{"formula": "additional Cl atom in a-W2N", "case": "ensemble average over cells", "xc": "DFT (r2SCAN)", "remark": "not checked against measurements; a cell of the glass isn't fully settled; the settled glass's own saddles weren't calculated, which makes the barrier unsure; an unconverged hop may be higher; the glass itself settled at a saddle, which makes this unsure; leaves out a cell with no converged saddle; a learned potential made the glass", "zero-point vibrational correction to E_P from Cl2 gas [eV]": 0.03}